Within PBE+U, LiFe3Co2O8 [R3m] is found to have an average volume per atom of 10 Å³ per atom. Within DFT-PBE, DyFe6Sn4Ge2 [P6/mmm] is found to have an average volume per atom of 16 Å³ per atom.